DFT results

Compound, Space group, System, Functional, Remark, Result
dihafnium sulfide, #194, "Cd replacing Hf, 1 in 16", LDA, doubtful: it includes the strain energy of another functional's geometry, ΔE_sub 1.39 eV
Ba2CaFeSe6, C2/m, -, HSE, -, net magnetization 0.40 μB/atom
ZrRuSb, F-43m, -, LDA, -, N(E) within ~0.2 eV of E_F 1.411 states/eV per atom; average Fermi velocity 2.685 10⁵ m/s
GdCuGe, P63/mmc, "(11-20) surface, 8.4 Å film", SOGGA, -, N(E) within ~0.2 eV of E_F 0.408 states/eV per atom; spin polarization P close to the Fermi level 23.64 %; highest spin moment of any atom 6.809 μ_B
AgAt, F-43m, "(110) surface, 9.4 Å film", optB86b-vdW, -, valence band maximum below the vacuum level 5.49 eV
Nb₄Ba₅O₁₅, #164, "Pd replacing Nb (3-fold site), 1 in 4", r²SCAN, -, total spin magnetic moment of the cell 1 μ_B; highest spin moment of any atom 0.253 μ_B
ruthenium monoboride, -, "(101̄0) thin film, about 12 Å thick, with Ga for the outermost B", GGA-PBEsol, -, mean nearest-neighbour distance 2.151 Å; thickness between the outermost atoms 12.55 Å; nearest-neighbour distance from a substitution site to the rest of the slab 2.511 Å
ordered Hf₀.₅Zr₀.₅S₁.₂₅Te₀.₇₅, #6, "two-dimensional crystal, 3 layers", r2SCAN+D3(BJ)-ATM, -, calculated E_gap 0.00 eV